DFT results

Compound, Space group, System, Method, Remark, Result
"H2O adsorbed on bare α-quartz SiO2(0001), closed by siloxane bridges", -, "coverage 0.70 per nm², intact", r2SCAN+rVV10, -, net Bader charge on the adsorbate 0.00 e; vacuum level shift on adsorption 0.05 eV
a single Ru adatom on two layers of pseudomorphic Ni on Cu(111), -, -, transition-state theory on PBEsol, "not checked against measurements; the added element's arrangement is assumed; only a scale, as the barrier is under 3 kT", rate per path of hopping in the easiest direction (250 °C) 2e+11 s⁻¹; rate per path of hopping in the easiest direction (400 °C) 3.6e+11 s⁻¹
H2 adsorbed on Ru(0001), -, -, detailed balance with unit sticking on r2SCAN+rVV10//rev-vdW-DF2, the same calculation in rev-vdW-DF2 missed its lab check on binding energies, log10 of the desorption rate constant in s⁻¹ (200 °C) 7.3; log10 of the desorption rate constant in s⁻¹ (300 °C) 8.5; log10 of the desorption rate constant in s⁻¹ (400 °C) 9.3
an extra Na atom in amorphous TeO2, -, "charge +1, mean over cells", r2SCAN, a learned potential made the glass, Bader charge of Na (at the transition state of migration) 0.87 e; net spin moment (at the transition state of migration) 0 μB; distance from Na to its nearest atom (at the transition state of migration) 2.19 Å; strain energy of the glass (at the transition state of migration) 1.04 eV
reaction Ir(MeCp)(cod)(g) + 5 HCHO(g) → Ir(s) + 19/6 cyclo[C(CH2)CHCHCHCH](g) + 5 H2O(g), -, "cod: 1,5-cyclooctadiene", rev-vdW-DF2, "this method missed its lab check, putting depositions too far uphill", electronic reaction energy -1.65 eV; reaction free energy with each gas at 1 bar (200 °C) -3.33 eV; reaction free energy with each gas at 1 bar (300 °C) -3.69 eV; reaction free energy with each gas at 1 bar (400 °C) -4.06 eV
"single Co atom on free-standing ML h-BN with an B-rich 5-7 tilt grain boundary (B-B bonds, misorientation 21.8°)", -, transition state for permeation through the layer, r2SCAN+rVV10, -, height above the sheet's mid-plane 0.29 Å; Bader charge of Co 0.35 e; Hirshfeld moment of Co 1.02 μB; net spin moment 1 μB; shortest Co-N distance 1.74 Å; shortest Co-B distance 1.81 Å
"alpha-AlF3 (01-12), 5-fold coordinated site", -, "ligand transfer F* + SiCl2(CH3)2 → Cl* + SiFCl(CH3)2, which hands Cl to a top Al atom (originally bonded to 5 F), A = 1.92 nm² per surface cell", transition-state theory on rev-vdW-DF2//r2SCAN+rVV10, r2SCAN+rVV10 missed its lab check on barriers; the products lie above the transition state, "log10 of the rate of crossing the barrier in s⁻¹ (from the gas at 1 Torr, per free site, 250 °C) 3.8; log10 of the rate of crossing the barrier in s⁻¹ (from the gas at 1 Torr, per free site, 350 °C) 3.2; log10 of the rate constant of crossing the barrier in s⁻¹ (from the adsorbed state, 150 °C) 7.7; log10 of the rate constant of crossing the barrier in s⁻¹ (from the adsorbed state, 250 °C) 8.5; log10 of the rate constant of crossing the barrier in s⁻¹ (from the adsorbed state, 350 °C) 9.1"
the reaction CH2NH2* → CHNH2* + H* on Si-terminated Mo3Si(110), -, -, RPBE//rev-vdW-DF2, not checked against measurements, reaction energy (each species adsorbed separately) 0.66 eV
CaAl4, I4/mmm, Ca_i, RPBE + dilute-defect thermodynamics, not checked against measurements, effective formation energy at low temperature (stoichiometric crystal) 3.59 eV
"SrTiO3 (perovskite, 8 f.u. cell, 4 Ca in place of Sr)", -, "one quasi-random cell, (001) film at +3% biaxial strain, space group Pm", r2SCAN+rVV10, not checked against measurements; for one orientation of the dopants, computed band gap 2.86 eV
the reaction Ti(N(CH3)2)(Cp)* → Ti(N(CH3)2)* + (Cp)* on Si-terminated TiSi(210) (axes b < c < a), -, -, r2SCAN+rVV10//rev-vdW-DF2, the same calculation in rev-vdW-DF2 missed its lab check, activation barrier from the adsorbed reactant 2.27 eV
adsorbed copper cluster of 3 atoms on clean RuAl(110), -, "lowest-energy structure found, unreacted with the surface", PBEsol, the same calculation in r2SCAN+rVV10 missed its lab check, binding energy per atom against isolated adatoms (positive if bound) 0.20 eV; energy to detach one atom as an isolated adatom 0.33 eV; energy per atom relative to the bulk metal 0.37 eV; binding energy per atom against free atoms (positive if bound) 3.71 eV
the gas-phase protolysis MoCl5 + (CH3)3CNH2 → Mo((CH3)3CNH)Cl4 + HCl, -, -, PW6B95-D3(BJ)//ωB97X-D3(BJ), the same calculation in ωB97M-V missed its lab check on activation energies, "activation enthalpy at 298 K (from separated reactants, doublet path) 15.1 kJ/mol"
adsorbed CF2 on rutile TiO2(110) after chlorination to 2.6 terminal plus 2.6 bridging Cl per nm², -, "not dissociated, surface concentration 0.87E14 cm-2", RPBE-D3//r2SCAN+rVV10, "not checked against measurements; the gap nearly closes, so it's sensitive to the cell and method; depends on the slab's thickness; a bond of the surface opens", adsorption energy (negative if bound) -1.21 eV
the gas-phase dissociation BH2(OMe) → BH(OMe) + H, -, -, r2SCAN-D4//ωB97X-D3(BJ), not checked against measurements, bond dissociation energy at 0 K 4.22 eV
diffusion of subsurface H toward the Si-terminated tetragonal WSi2(112) surface, -, "1.2 H/nm², subsurface (≤ 2.15 Å deep) → surface, most stable site of each, w/o tunneling", r2SCAN+rVV10 + harmonic transition-state theory on rescaled rev-vdW-DF2 geometries and vibrations, not checked against measurements, log10 of the rate constant in s⁻¹ (200 °C) 7.3; log10 of the rate constant in s⁻¹ (300 °C) 8.4; log10 of the rate constant in s⁻¹ (400 °C) 9.1
amorphous WO3 with 4.1 OH per nm² (a model of tungsten's native oxide), -, "reaction O-H* + MoO2Br2 → O-MoOBr2(OH)*, 1.46 nm² cell, gas at 10 Pa", transition-state theory on optB88-vdW//r2SCAN+rVV10, r2SCAN+rVV10 missed its lab check on sticking probabilities; a lower path may exist; one patch of a glass that a learned potential made; with estimated vibrations, log10 of the rate constant of the reaction from the adsorbed state in s⁻¹ (250 °C) 7.0
clean (-111) face of HfO2 in the monoclinic phase, -, "surface Hf atom (bonded to 6 O, and to N of the adsorbate; 0.8 Å below the adsorbate-free surface's top heavy atom; one of 2 alike) beside intact adsorbed Hf(NMe2)4, coverage = 0.76/nm2", r2SCAN+rVV10, -, shortest bond length Hf-O 2.06 Å; longest bond length Hf-O 2.37 Å; bond length Hf-N (to the adsorbate) 2.28 Å
Ga5Zr3, Cmcm, "relaxed using the r2SCAN functional, b the shortest axis and c the longest", r2SCAN + spin-orbit coupling, -, "product ρλ of resistivity and mean free path (constant mean free path, along a) 25.0 ×10⁻¹⁶ Ω m²; product ρλ of resistivity and mean free path (constant mean free path, along b) 24.8 ×10⁻¹⁶ Ω m²; product ρλ of resistivity and mean free path (constant mean free path, along c) 20.3 ×10⁻¹⁶ Ω m²; product ρλ of resistivity and mean free path (constant mean free path, from the conductivity's mean over directions) 23.2 ×10⁻¹⁶ Ω m²"
amorphous InGaZnO4 of low density (4.75 g/cm³), -, "O atom (bonded to 1 In, 1 Ga and 2 Zn; 2.93 Å from the defect) at an O vacancy holding one H (charge +1; as H on metal; the missing O was bonded to 2 In and 1 Zn; nearest metals In at 1.7 Å, In at 2.4 Å, Ga at 3.1 Å, Zn at 3.3 Å and In at 3.6 Å)", r2SCAN, "not checked against measurements; a learned potential made the glass; without the cell's charged background, about 0.2 eV higher per unit of positive charge; with the core hole its sign may differ", initial-state O 1s binding-energy shift (relative to its element's mean in the defect-free film) 0.59 eV; initial-state O 1s binding-energy shift (relative to the same atom without the defect) -0.10 eV
an isolated pair of neutral Ne and Rh atoms, -, "lowest electronic state found, the interaction energy over the bare nuclei's repulsion", scalar-relativistic r2SCAN, not checked against measurements, screening function (1.8 Å apart) 0.000557; screening function (2 Å apart) 0.000290; screening function (2.2 Å apart) 0.000138; screening function (2.4 Å apart) 6.57e-05; screening function (2.6 Å apart) 3.06e-05; screening function (2.8 Å apart) 1.27e-05
"amorphous mixed oxide of indium, gallium and zinc in the atomic proportions 3:1:2", -, "Zn atom (bonded to 4 O; 3.44 Å from the defect) at interstitial H (charge +1; as a hydroxyl; nearest metals In at 2.6 Å, In at 2.6 Å, In at 2.7 Å, In at 3.1 Å and In at 3.3 Å)", HSE06 on r2SCAN geometries, such values missed their lab check; a learned potential made the glass, quadrupole coupling C_Q of ⁶⁷Zn 18.5 MHz
reaction HCl* + O* → OH* + Cl* on Ni/Si-terminated NiSi(111) precovered with 10.4 O per nm², -, lateral cell area: 1.16 nm², RPBE//rev-vdW-DF2, "the surface itself rearranges; the layer rearranges into a lower form than its reference; the layer has a lower arrangement that the search missed; the layer rearranges into a higher form than its reference, and a lower one may exist; the search may have missed a lower arrangement of the layer; may include a further rebuilding of the surface; the top lies below the separated reactants or products", activation barrier from the separately adsorbed reactants -0.07 eV
gas-phase reaction CH3C(CH2)NH2 → CH3CCH + NH3, -, -, RPBE//PBE0-D3(BJ), not checked against measurements, reaction enthalpy at 298 K 115.5 kJ/mol
polar orthorhombic Hf0.5Zr0.5O2 (space group 29) with cation-site Ga at 12.5% and compensating O vacancies on 3.12% of the O sublattice, -, "stress-free, one Hf14Zr14Ga4O62 SQS, monodomain, 1 = long axis, 3 = polarization direction with fluorite as the nonpolar reference", r2SCAN+rVV10, not checked against measurements, "piezoelectric constant d33 -2.0 pm/V; piezoelectric constant d31 -2.9 pm/V; piezoelectric constant d32 -2.7 pm/V; piezoelectric constant d15 -2.5 pm/V; piezoelectric constant d24 8.6 pm/V; piezoelectric constant d33,f of a clamped film (along c) -3.70 pm/V"
amorphous In-Ga-Zn oxide (In:Ga:Zn = 1:1:2), -, "Zn atom (neighbours O at 1.92, 1.97, 1.98 and 2.06 Å; nearest metal Zn at 2.86 Å), defect-free, quenched sample 3", r2SCAN ΔSCF, not checked against measurements; a learned potential made the glass, core-level Zn 2p binding-energy shift (relative to its element's mean in the defect-free film) -0.25 eV
Zn at the Σ11 (332)[1-10] symmetric tilt grain boundary in bcc Mo, -, A = 0.93 nm² per solute, r2SCAN, not checked against measurements, free-surface segregation energy from a substitutional site in bulk Mo (negative if bound) (solute at its most stable site on either fracture surface) -1.42 eV
amorphous gallium zinc oxide with an atomic Ga:Zn ratio of 2:1, -, "O atom (bonded to 3 Ga and 1 Zn at 1.85 to 2.28 Å), quenched sample no. 1, free of defects", LAK on r2SCAN geometries, such values missed their lab check; a learned potential made the glass, quadrupole coupling C_Q of ¹⁷O -3.40 MHz
amorphous In-Ga-Zn oxide (In:Ga:Zn = 1:1:4), -, "O atom (bonded to 1 In and 3 Zn; 3.79 Å from the defect) at interstitial H (charge -1; as a hydroxyl; nearest metals Zn at 2.2 Å, Zn at 2.7 Å, In at 2.7 Å, Zn at 2.7 Å and Zn at 2.8 Å)", r2SCAN, "not checked against measurements; a learned potential made the glass; it may ionize in a larger cell; metals trap two of the electrons, and in HSE06 such forms are almost never as stable as charge +1; without the cell's charged background, about 0.2 eV higher per unit of positive charge; with the core hole its sign may differ", initial-state O 1s binding-energy shift (relative to its element's mean in the defect-free film) -0.18 eV; initial-state O 1s binding-energy shift (relative to the same atom without the defect) -0.28 eV
wurtzite gallium mononitride, P6_3mc, "N_i-N_i pair, energetically preferred configuration in each charge state", DD-r2SCAN, not checked against measurements, "relaxation volume (charge +1, Fermi level at the valence band top) 19.2 Å³; relaxation volume (charge +1, Fermi level at the conduction band bottom) 25.2 Å³; slope of the formation energy with tensile biaxial strain in the (001) plane (charge +1, Fermi level at the valence band top) -607 meV/%; slope of the formation energy with tensile strain under uniaxial stress along [100] (charge +1, Fermi level at the valence band top, minimum over orientations) -291 meV/%; slope of the formation energy with tensile strain under uniaxial stress along [100] (charge +1, Fermi level at the valence band top, maximum over orientations) -38 meV/%"
B3 (zinc blende) Al0.75Sc0.25N substitutionally doped with 8.33 cation% Hf and 8.33 anion% C, -, "zero stress, one Al32Sc12Hf4C4N44 special quasirandom structure (SQS)", LDA, the same calculation in HSE06 missed its lab check, computed band gap (counting any defect levels) 1.85 eV
gaseous BiMe2Et, -, -, PBE0-D3(BJ), -, dipole moment 0.20 D; HOMO energy -6.45 eV; computed HOMO-LUMO gap 6.23 eV; zero-point energy 357.7 kJ/mol; standard entropy at 298 K 411 J/(mol K); harmonic wavenumber of the strongest infrared band 3029 cm-1